Q: What does r²SCAN+U give for BaTb2NiO5 [Immm, #71]?
A: The electron density of states mass is 0.79 m_e, the effective density of conduction states at 300 K is 1.8e+19 per cm³, the distance to the next conduction band of its spin is 0.72 eV, the hole mass is 1.6 m_e, the hole density of states mass is 2.6 m_e and the effective density of valence states at 300 K is 1e+20 per cm³.

Q: What does r²SCAN+U give for BaErFe4O7 [C2, #5]?
A: The electron density of states mass is 7.5 m_e, the effective density of conduction states at 300 K is 5.1e+20 per cm³, the distance to the next conduction band of its spin is 0.52 eV, the hole mass is 5.6 m_e, the hole density of states mass is 4.4 m_e and the effective density of valence states at 300 K is 2.3e+20 per cm³.

Q: What does r²SCAN+rVV10 give for C20H28N2O10 [P-1]?
A: The electron density of states mass is 8.0 m_e, the effective density of conduction states at 300 K is 5.7e+20 per cm³, the distance to the next conduction band is 0.02 eV, the hole mass is 14 m_e, the hole density of states mass is 8.8 m_e and the effective density of valence states at 300 K is 6.6e+20 per cm³.

Q: What does r²SCAN+rVV10 give for C5H9N2NaO6 [P-1, #2]?
A: The electron density of states mass is 6.6 m_e, the effective density of conduction states at 300 K is 4.2e+20 per cm³, the distance to the next conduction band is 0.14 eV, the hole mass is 7.2 m_e, the hole density of states mass is 10 m_e and the effective density of valence states at 300 K is 7.9e+20 per cm³.

Q: What does r2SCAN give for ordered K2Cd0.5Zn0.5Ge [C2/m, #12]?
A: The electron density of states mass is 0.90 m_e, the effective density of conduction states at 300 K is 2.1e+19 per cm³, the distance to the next conduction band is 0.37 eV, the hole mass is 1.0 m_e, the hole density of states mass is 1.1 m_e and the effective density of valence states at 300 K is 2.8e+19 per cm³.

Task: estimate the r2SCAN result for RbAlAs2O7 [P-1, #2].
Answer: electron density of states mass 0.50 m_e, effective density of conduction states at 300 K 8.8e+18 per cm³, distance to the next conduction band 1.48 eV, hole mass 6.3 m_e, hole density of states mass 7.5 m_e and effective density of valence states at 300 K 5.2e+20 per cm³

Q: What does r2SCAN give for AgUVO6 [P2_1/c, #14]?
A: The electron density of states mass is 8.0 m_e, the effective density of conduction states at 300 K is 5.7e+20 per cm³, the distance to the next conduction band is 0.00 eV, the hole mass is 9.0 m_e, the hole density of states mass is 11 m_e and the effective density of valence states at 300 K is 9.4e+20 per cm³.

Q: What does r2SCAN give for SrHfN2 [I-42d, #122]?
A: The electron density of states mass is 0.43 m_e, the effective density of conduction states at 300 K is 7e+18 per cm³, the distance to the next conduction band is 0.82 eV, the hole mass is 1.5 m_e, the hole density of states mass is 4.8 m_e and the effective density of valence states at 300 K is 2.6e+20 per cm³.

Task: estimate the r2SCAN result for Sr2CuNpO6 [C2/m, #12].
Answer: electron density of states mass 7.3 m_e, effective density of conduction states at 300 K 4.9e+20 per cm³, distance to the next conduction band of its spin 0.68 eV, hole mass 2.3 m_e, hole density of states mass 3.4 m_e and effective density of valence states at 300 K 1.6e+20 per cm³

Task: estimate the r²SCAN+rVV10 result for C17H16O4S [Cc].
Answer: electron density of states mass 12 m_e, effective density of conduction states at 300 K 1.1e+21 per cm³, distance to the next conduction band 0.00 eV, hole density of states mass 22 m_e, effective density of valence states at 300 K 2.6e+21 per cm³ and distance to the next valence band 0.00 eV

Task: estimate the r2SCAN result for Pb5Bi17O23(PO4)5 [Cm, #8].
Answer: electron density of states mass 0.52 m_e, effective density of conduction states at 300 K 9.5e+18 per cm³, distance to the next conduction band 0.31 eV, hole mass 7.6 m_e, hole density of states mass 6.0 m_e and effective density of valence states at 300 K 3.7e+20 per cm³

Task: estimate the r²SCAN+U result for AgNiScF6 [P-31c, #163].
Answer: electron density of states mass 0.40 m_e, effective density of conduction states at 300 K 6.4e+18 per cm³, distance to the next conduction band of its spin 0.40 eV, distance to the conduction bottom of the other spin 0.06 eV, hole mass 13 m_e and hole density of states mass 21 m_e